First-principles data

At the one-shot HSE06 on r²SCAN+rVV10 orbitals and geometries level, an M-phase (P21/c) HfO<sub>2</sub> (001) film with 6 layers of metal ions and vacuum on both sides (pristine surfaces, ε<sub>biaxial</sub> = -1.5%) (remark: not checked against measurements; the k-mesh can miss a band edge) shows an ionisation potential averaged over the two faces of 8.33 eV, an electron affinity referenced to the mean vacuum level of the two surfaces of 2.87 eV and a theoretical band gap E<sub>g</sub> (counting any surface states) of 5.46 eV.

At the r²SCAN+rVV10 level, a free-standing ZrO<sub>2</sub> slab (parent phase: tetragonal P42/nmc, orientation: (100), cation layers: 8) (planes indexed using lattice constants 3.6, 3.6, 5.2 Å, surface oxygen replaced by NH, 1 on each face of the 37 Å² cell) (remark: not checked against measurements; it may have no barrier to the lower form; sensitive to the arrangement of H; only metastable; the k-mesh can miss a band edge) shows an ionisation potential averaged over the two faces of 5.93 eV, an electron affinity referenced to the mean vacuum level of the two surfaces of 2.05 eV and a theoretical band gap E<sub>g</sub> (counting any surface states) of 3.88 eV.

According to r²SCAN+rVV10, a freestanding (011)-oriented Hf<sub>0.5</sub>Zr<sub>0.5</sub>O<sub>2</sub> thin film 8 cation layers thick, cut from the ferroelectric orthorhombic Pca2_1 phase (P<sub>s</sub> along c, interleaved Hf and Zr atomic layers, double-sided H<sub>2</sub>O adsorption, 2 per side per 37 Å² cell) (remark: the same calculation in HSE06 missed its lab check; it may have no barrier to the lower form; sensitive to the arrangement of H; only metastable; the k-mesh can miss a band edge) has an IP (bulk VBM, P⁺ surface) of 4.80 eV and an IE from the bulk valence band edge (P⁻ face) of 6.94 eV.